Computed values

formula; system; theory; net unpaired spin on all aluminum atoms combined [electrons]; net unpaired spin on all nitrogen atoms combined [electrons]; net unpaired spin on all scandium atoms combined [electrons]
AlN; Va_Al-Sc_Al complex, net charge 0, electron spin 3/2, roughly Cs local symmetry; DD-PBE0 on HSE06 geometries; 0.02; 2.99; -0.01